DFT results

compound	symmetry	system	functional	remark	result
V5CoPt4	P4/mmm	(110) surface, 3.8 Å film	r2SCAN+rVV10	-	electronic density of states near the Fermi level (within about 0.2 eV) 1.231 states/eV per atom
Al2Ge2O7	P21/m, no. 11	Si replacing Ge (SiGe) (site 1 of 2), on 1 of 8 sublattice sites	DFT-HSE06	-	substitution energy -3.27 eV
ZrW2	P63/mmc	-	DFT-r2SCAN	-	ΔHf -0.11 eV per atom
layered perovskite Sr2RuO4	-	H replacing O (HO) (next to 1 Ru), on 1 of 20 sublattice sites	MACE-MPA-0 (machine-learned potential)	-	substitution energy 2.98 eV
CrCo3	-	film, in (0001) orientation,, thickness ≈ 8 Å, Ni substituted for the outermost Co	DFT-r2SCAN	doubtful: the cells may be in different spin or electronic states, so their differences needn't come from the stated change	net magnetic moment μ 0.91 Bohr magnetons per atom
permingeatite (Cu3SbSe4)	-	Pb replacing Cu (PbCu) (site 2 of 2), 8.33% Pb doping	DFT-r2SCAN	-	unit-cell parameter a 5.744 angstrom; lattice constant c 11.50 angstrom; ⟨d⟩ from the doped site to its 4 NNs 2.883 angstrom; atomic volume change ΔΩ/Ω0 4.800 %
Sc4SiAsS2	P2/m, no. 10	Zn replacing Si (ZnSi), on 1 of 4 sublattice sites	DFT-PBEsol	-	substitution energy 1.26 eV
MgPd2Ga	P4/mmm	neutral Ga vacancy, 32-atom cell	DFT-PBEsol	-	electronic density of states near the Fermi level (within about 0.4 eV) 0.387 states/eV per atom
Ti2TaIr	P4/mmm	(110) surface, 6.5 Å film	WC	-	electronic density of states near the Fermi level (within about 0.2 eV) 1.218 states/eV per atom
CuInSTe	Cc, no. 9	-	DFT-r2SCAN	-	cell volume per atom 25.4 Å³ per atom
SrMgPd	-	(100) film, about 8 Å thick, with Au for the outermost Pd	HISS	doubtful	electronic density of states near the Fermi level (within about 0.2 eV) 0.426 states/eV per atom
Sc2NiGa	P4/mmm	neutral Ni-on-Ga antisite, 32-atom cell	DFT-HSE06	-	electronic density of states near the Fermi level (within about 0.4 eV) 0.464 states/eV per atom